Simulation summary

When monoclinic In$_3$AlGaAs$_5$ (No. 8) is calculated with PBEsol, the shortest distance between two atoms is 2.451 Å.
We ran revPBE on γ-MoC and found that its density of states within about 0.2 eV of the Fermi level is 0.216 states/eV per atom and its mean Fermi velocity is 5.526 10⁵ m/s.
We ran r2SCAN on orthorhombic AgAu$_2$In (No. 22) and found that its density of states within about 0.4 eV of the Fermi level is 0.262 states/eV per atom.
When the (110) surface of MnCoPd2 (Pmmm) (6.7 Å film) is calculated with PBE, the surface energy is 1.47 J/m2.
When a sheet of monoclinic ThTe$_3$ (No. 11) (1-layer slab) is calculated with r2SCAN+D3(BJ), the electron affinity is 4.74 eV.
When an orthorhombic TaWN$_2$(100) slab (No. 31) (6.1-Å-thick slab) is calculated with PBEsol, the density of states within about 0.2 eV of the Fermi level is 0.341 states/eV per atom.
We ran LDA on a rhombohedral Ga$_5$PAs$_2$Sb$_2$(11-20) slab (No. 160) (8.2-Å-thick slab) and found that its ionization energy is 4.95 eV.
When α-Ge is calculated with PBEsol, the density of states within about 0.4 eV of the Fermi level is 0.038 states/eV per atom.
When a neutral Si-on-Ge antisite in Pt4GeSi3 (Pmc21) (32-atom cell) is calculated with PBE, the mean outward shift of the defect site's first shell of neighbours is -0.051 Å and the largest shift of a host atom is 0.096 Å.
When a neutral V$_\text{Hf}$ center in rhombohedral HfTa$_4$C$_5$ (No. 166) (40 atoms per supercell) is calculated with r2SCAN, the density of states within about 0.4 eV of the Fermi level is 0.265 states/eV per atom.
When a neutral Ti vacancy (site 1 of 3) in HfTiN2 (P1) (24-atom cell) is calculated with PBE, the mean outward shift of the defect site's first shell of neighbours is 0.092 Å and the largest shift of a host atom is 0.109 Å.
When a neutral Sn vacancy in α-SnO (P4/nmm) (32-atom cell, Sn-rich) is calculated with LDA (remark: doubtful: it includes the strain energy of another functional's geometry), the formation energy is 2.59 eV.
We ran PBE on orthorhombic HfZrTiCN$_2$ (No. 38) and found that its density is 8.612 g/cm³, its mean distance to the nearest neighbour is 2.223 Å, its lattice constant a is 4.505 Å, its lattice constant b is 4.504 Å, its lattice constant c is 13.59 Å and its mean distance from Zr to its 6 nearest neighbours is 2.269 Å.
We ran PBE on a Ga$_\text{Sn}$ center (site 1 of 3) in orthorhombic ordered Sn$_{0.3125}$Ge$_{0.6875}$ (No. 25) (1 of 10 replaced) (remark: doubtful: it includes the strain energy of another functional's geometry) and found that its substitution energy is 0.02 eV.
We ran r2SCAN on an orthorhombic Sr$_4$PdPb(100) slab (No. 31) (5.3-Å-thick slab) and found that its density of states within about 0.2 eV of the Fermi level is 0.798 states/eV per atom.
When Cs4SnGeI7Cl5 (P1) is calculated with LDA, the mean electron effective mass is 0.40 m_e.
We ran rev-vdW-DF2 on a neutral V$_\text{Te}$ center (next to 3 Ge and 3 Sb) in trigonal YGe$_2$SbTe$_5$ (No. 156) (36 atoms per supercell) and found that its mean outward shift of the defect site's first shell of neighbours is -0.067 Å and its largest shift of a host atom is 0.315 Å.
When triclinic ScAlBr$_4$Cl$_2$ (No. 2) is calculated with MS2 (remark: doubtful: it includes the strain energy of another functional's geometry), the energy of mixing from ScAlCl6 and ScAlBr6 in the R-3 structure is 9.322 meV/atom.
When the (10-11) surface of Hf2N2Se (P-3m1) (8.4 Å film) is calculated with vdW-DF (remark: doubtful: it includes the strain energy of another functional's geometry), the surface energy is 2.05 J/m2.
We ran PBE+D3 on the (010) surface of Ga2AlNAs2 (Imm2) (7.7 Å film) and found that its ionization energy is 4.43 eV.
When substitutional vanadium on the W site in alpha-WO$_3$ (No. 130) (1 of 8 replaced) is calculated with PBEsol (remark: doubtful), the net spin moment of the cell is 0.417 μB and the largest spin moment on one atom is 0.055 μB.
We ran PBEsol on SrCaNi4As4 (C2/m) and found that its formation energy is -0.68 eV/atom.
When a neutral V$_\text{Lu}$ center (7-fold site) in monoclinic LuAlO$_3$ (No. 8) (30 atoms per supercell) is calculated with PBE, the net spin moment of the cell is 3.001 μB and the largest spin moment on one atom is 0.361 μB.
When a neutral V$_\text{Si}$ center (next to 1 Ge and 3 Si) in monoclinic ordered Ge$_{0.4}$Si$_{0.6}$ (No. 8) (30 atoms per supercell) is calculated with PBEsol, the mean outward shift of the defect site's first shell of neighbours is -0.538 Å and the largest shift of a host atom is 2.135 Å.